Computed values

Crystal & Symmetry & Functional & Remark & Result \\
\hline
In$_{2}$MoO$_{5}$ & C2/c & r2SCAN+U & - & E$_{f}$ -1.91 eV atom⁻¹ \\
ScPtAl2 & P4/mmm & DFT (r2SCAN) & the magnetic order is undecided & maximum local magnetic moment 0.33 μ_B; saturation magnetic polarisation J$_{s}$ 0.00 T; abs((N_↑ − N_↓)/(N_↑ + N_↓)) at E$_{F}$ 0.00 %; energy change from FM to the most stable non-FM ordering -1.3 meV per magnetic atom \\